Computed values

We ran SCAN+rVV10 on Sc$_4$Au$_6$CuAg intermetallic in I4mm, No. 107 and found that its ΔE$_f$ is -0.9 eV per atom.
When KRbSnCl6 in P3m1 is calculated with HSE, the ΔE$_f$ is -1.6 eV per atom.
We ran DD-RSH-CAM on gallium orthoniobate in I$\bar{4}$, No. 82 ([110] axis strained uniaxially by +2%) and found that its computed smallest valence-to-conduction band gap at the same k-point is 9.413 eV.
When the lithium indium bismuth telluride Li$_2$InBiTe$_4$ in P2/m, No. 10 is calculated with AM05, the ΔE$_f$ is -0.5 eV per atom.
We ran GGA-PBEsol on the tantalum tungsten molybdenum nitride Ta$_2$W$_2$MoN$_5$ in P3m1, No. 156 and found that its lowest q = 0 optical phonon frequency ν$_{opt}$ (minus sign if imaginary) is 67.87 cm-1, its ab-plane electron-phonon resistivity at 300 K is 42.15 uOhm cm, its c-axis ρ$_e$-ph at 300 K is 52.32 uOhm cm, its electron-phonon coupling constant λ is 1.169 and its electron mean free path λ (300 K) is 2.683 nm.
We ran GGA-PBEsol on YCu$_2$Ag$_2$Zn$_2$ intermetallic in Imm2, No. 44 and found that its incompressibility is 109 GPa.
We ran r²SCAN on ZrSnO4 in I-4m2 (+2.4% biaxial strain in the (001) plane) and found that its lattice constant a is 4.069 Å, its unit-cell parameter c is 10.45 Å, its crystal density is 5.261 g/cm³, its average distance from each atom to its closest neighbor is 2.086 Å, its distance from zirconium to the closest atom in its first coordination shell is 2.103 Å and its distance from zirconium to the furthest atom in its first coordination sphere is 2.147 Å.
When ScInS2 in R-3m is calculated with GGA-PBEsol (remark: doubtful: the gap is so narrow that the bands may be inverted), the orientationally averaged effective hole mass (harmonic average) is 0.248 m_0.
When Al$_2$Na$_2$OSe$_3$ in C2, No. 5 is calculated with HSE, the mean atomic volume is 22 Å³/atom.
We ran PET-OMat-S (machine-learned potential) on ordered CsNa$_{0.5}$Li$_{0.5}$Te$_{0.25}$Se$_{0.75}$ in Fmm2, No. 42 (at p = 4.5 GPa) and found that its mean atomic volume is 29 Å³/atom.
We ran mBJ on Sr3Ga2O6 in I4/mmm and found that its electron effective mass m* is 0.50 m_0.
When the cadmium mercury telluride CdHg$_2$Te$_3$ in Cmc2$_1$, No. 36 is calculated with r²SCAN (remark: without LO-TO splitting), the highest-frequency Γ mode without LO–TO splitting is 146 cm-1.
When Y$_2$RuZn$_2$ intermetallic in I4/mmm, No. 139 is calculated with PET-OMat-S (machine-learned potential) (remark: without LO-TO splitting), the highest-frequency Γ mode without LO–TO splitting is 194 cm-1.
When Bi$_2$Ba$_2$O$_2$S$_3$ in C2/m, No. 12 ((100) plane strained biaxially by -2.25%) is calculated with r²SCAN0, the computed smallest valence-to-conduction band gap at the same k-point is 3.276 eV.
We ran GGA-PBEsol on YSeO in Cmce, No. 64 and found that its computed band-gap energy is 0.0 eV.
We ran AM05 on ScRu$_2$Ga intermetallic in Fm$\bar{3}$m, No. 225 and found that its computed band-gap energy is 0.0 eV.
We ran PET-OMat-S (machine-learned potential) on Li4SrSb2 in R-3m and found that its lowest q = 0 optical phonon frequency ν$_{opt}$ (minus sign if imaginary) is 61.65 cm-1.
When CsH2PO3S in Cm is calculated with MS0, the ΔE$_f$ is -1.6 eV per atom.
When Pd9Al2Cd in P-3m1 is calculated with SevenNet-0 (machine-learned potential), the mean atomic volume is 16 Å³/atom.
We ran r²SCAN+rVV10 on the thallium copper sulfide TlCuS in P4/nmm, No. 129 (remark: without LO-TO splitting) and found that its highest-frequency Γ mode without LO–TO splitting is 274 cm-1.
We ran GGA-PBEsol on 27R-carborundum ([0001] axis strained uniaxially by +2%) and found that its total (electronic + ionic) dielectric constant is 11. Experimentally, unstrained SiC (cubic) has a static permittivity of 9.72 (298 K, from infrared).
When VMg$_4$PAs$_6$ in Cm, No. 8 is calculated with GGA-PBEsol, the lowest q = 0 optical phonon frequency ν$_{opt}$ (minus sign if imaginary) is 26.02 cm-1.
We ran r²SCAN on CsScS2 in P-3m1 and found that its computed band-gap energy is 2.1 eV.
When Al$_2$GeSe in I$\bar{4}$2d, No. 122 ((001) plane strained biaxially by +2%) is calculated with r²SCAN (remark: without LO-TO splitting), the highest-frequency Γ mode without LO–TO splitting is 384 cm-1.